{"compound": "ScYN₂", "space_group": "Cmmm", "method": "LDA", "cell volume per atom [Å3/atom]": 12.4}
{"compound": "ScZr₂MgN", "space_group": "P4/mmm", "method": "LDA", "formation energy per atom [eV/atom]": -0.97}
{"compound": "Sr₂CaAg", "space_group": "P4mm", "method": "PBEsol+D3(BJ)", "remark": "doubtful", "average Fermi velocity [10⁵ m/s]": 3.023}
{"compound": "LuIn₃GaN₅", "space_group": "R3m", "method": "r2SCAN", "volumetric mass density [g/cm³]": 7.319, "mean nearest-neighbour distance [Å]": 2.100, "cell length a [Å]": 3.483, "lattice constant c [Å]": 42.72, "mean distance between the lutetium site and the 4 closest atoms [Å]": 2.164}